DFT results

- rhombohedral In3AlZn2O8 (R-3m): r2SCAN+D4 average electron effective mass 0.25 m_e